Ta((CH3)3CN)(N(CH3)2)3(NH2) adsorbed on N-terminated ε-TaN(10-11) by rev-vdW-DF2 → net adsorbate charge (Bader partitioning of the electron density) -0.64 e, ΔΦ upon adsorption (1 adsorbate per 1.96 nm²) -0.83 eV, ω_max of the adsorbate (harmonic) 3405 1/cm
IrO on Ir(111) by rev-vdW-DF2 → net adsorbate charge (Bader partitioning of the electron density) -0.05 e, ΔΦ upon adsorption (1 adsorbate per 1.03 nm²) 0.37 eV, ω_max of the adsorbate (harmonic) 922 1/cm
CF₂C(O)O on Rh(211) by rev-vdW-DF2 → net adsorbate charge (Bader partitioning of the electron density) -0.85 e, ΔΦ upon adsorption (1 adsorbate per 1.07 nm²) 0.41 eV, ω_max of the adsorbate (harmonic) 1427 1/cm
Pt(MeCp)Me3 adsorbed on Si(110), with one H on each top Si atom, associative (non-dissociative) adsorption at 0.80 nm⁻² by r2SCAN+rVV10 → Bader net charge on the adsorbed molecule or its fragments -0.02 e, vacuum level shift upon adsorption -0.09 eV
CN on the Ni/Si-terminated (111) surface of NiSi by rev-vdW-DF2 → net adsorbate charge (Bader partitioning of the electron density) -0.85 e, ΔΦ upon adsorption (1 adsorbate per 1.16 nm²) 0.72 eV, ω_max of the adsorbate (harmonic) 2163 1/cm
benzaldehyde adsorbed on bare monoclinic WO3(001), associative (non-dissociative) adsorption at 0.92 nm⁻² by r2SCAN+rVV10 → Bader net charge on the adsorbed molecule or its fragments 0.09 e, vacuum level shift upon adsorption -1.59 eV
CCC adsorbed on the Si-terminated TiSi(210) surface (b < c < a) by rev-vdW-DF2 → net adsorbate charge (Bader partitioning of the electron density) -2.32 e, ΔΦ upon adsorption (1 adsorbate per 0.97 nm²) 0.17 eV, ω_max of the adsorbate (harmonic) 1569 1/cm
CH₃C(O)CHC(CH₂)O on Ru(10-11) by rev-vdW-DF2 → net adsorbate charge (Bader partitioning of the electron density) -1.13 e, ΔΦ upon adsorption (1 adsorbate per 0.93 nm²) -0.68 eV, ω_max of the adsorbate (harmonic) 3089 1/cm
benzene adsorbed on amorphous Al2O3 with 7.2 OH per nm², coverage 0.90 per nm², intact by r2SCAN+rVV10 (remark: one small patch, and a learned potential made the glass; the surface is metastable, as it has a lower form) → Bader net charge on the adsorbed molecule or its fragments 0.03 e, vacuum level shift upon adsorption -0.08 eV
Al(C₂H₅) adsorbed on the Al-terminated RuAl(100) surface by rev-vdW-DF2 → net adsorbate charge (Bader partitioning of the electron density) -0.56 e, ΔΦ upon adsorption (1 adsorbate per 1.07 nm²) 0.29 eV, ω_max of the adsorbate (harmonic) 2983 1/cm
(CH3)2AlCl adsorbed on unterminated Co(0001), associative (non-dissociative) adsorption at 1.19 nm⁻² by r2SCAN+rVV10 (remark: partly dissociated, with a bond stretched by over 18%; at best metastable, as a reacted form is lower in r2SCAN+rVV10) → Bader net charge on the adsorbed molecule or its fragments 0.15 e, adsorption-induced work function change -0.61 eV, magnitude of the net Hirshfeld spin moment on the adsorbate 0.09 Bohr magnetons
4-hydroxypent-3-en-2-one adsorbed on the bare W(110) surface, associative (non-dissociative) adsorption at 0.88 nm⁻² by r2SCAN+rVV10 → Bader net charge on the adsorbed molecule or its fragments -1.36 e, adsorption-induced work function change -1.08 eV
TiCp(NH)Cl3 adsorbed on N/Ti-terminated TiN(100) by rev-vdW-DF2 → net adsorbate charge (Bader partitioning of the electron density) -1.33 e, ΔΦ upon adsorption (1 adsorbate per 1.34 nm²) 0.43 eV, ω_max of the adsorbate (harmonic) 3403 1/cm
CH₃C(CH₃)CH₃ on the Hf/N-terminated (100) surface of HfN by rev-vdW-DF2 (remark: the program warned about an electronic state) → net adsorbate charge (Bader partitioning of the electron density) -0.69 e, ΔΦ upon adsorption (1 adsorbate per 1.03 nm²) 0.32 eV, ω_max of the adsorbate (harmonic) 2956 1/cm
C2H5 adsorbed on Si-terminated ZrSi2(021) (axes c < a < b) by rev-vdW-DF2 → net adsorbate charge (Bader partitioning of the electron density) -0.66 e, ΔΦ upon adsorption (1 adsorbate per 0.92 nm²) -0.44 eV, ω_max of the adsorbate (harmonic) 3002 1/cm
AlH(acac) adsorbate on Ni(111), acac: acetylacetonate by rev-vdW-DF2 → net adsorbate charge (Bader partitioning of the electron density) 0.81 e, ΔΦ upon adsorption (1 adsorbate per 0.85 nm²) -1.49 eV, ω_max of the adsorbate (harmonic) 3119 1/cm